Calculated properties

A 2D sheet of molysite (iron(III) chloride) in R$\bar{3}$, rhombohedral (2 layers thick) was studied in rVV10 (remark: not the ground state), where its cleavage energy equals 0.3 J m⁻².
Within r2SCAN+D3(BJ)-ATM, a 2D sheet of MoReS$_4$ in Pm, monoclinic (3 layers thick) is found to have a cleavage energy of 0.3 J m⁻².
A 2D sheet of tantalum(IV) sulfide (TaS$_2$) in R$\bar{3}$m, rhombohedral (2 layers thick) was studied in PBE+D3(BJ), where its cleavage energy equals 0.6 J m⁻².
A 2D sheet of ordered SnS$_{1.5}$Se$_{0.5}$ in Cm, monoclinic (1 layer thick) was studied in PBE+D3(BJ), where its cleavage energy equals 0.3 J m⁻².
A 2D sheet of 3R-molybdenum(IV) sulfide (1 layer thick) was studied in PBE+D3(BJ), where its cleavage energy equals 0.5 J m⁻².
A 2D sheet of MoOS in P4/nmm, tetragonal (1 layer thick) was studied in PBE+D3(BJ), where its cleavage energy equals 0.6 J m⁻².
A 2D sheet of WCTe in Cmc2$_1$, orthorhombic (2 layers thick) was studied in PBE+D3(BJ) (remark: doubtful), where its cleavage energy equals -0.1 J m⁻².
A 2D sheet of ordered HfS$_{0.5}$Se$_{1.5}$ in Pm, monoclinic (2 layers thick) was studied in PET-MAD-S 1.6+D3(BJ) (machine-learned potential), where its cleavage energy equals 0.3 J m⁻².